[r2SCAN+rVV10] Li2Mg3Te4 [I-42m], no spin: V/N = 30.2 Å³ per atom
[r2SCAN+D4] GaI3 (gallium triiodide) [P21/c, #14]: volumetric mass density = 4.48 g/cc, energy relative to competing phases = -132 meV/atom; vs experiment: density 4.5 g/cm³ (monoclinic, 298 K)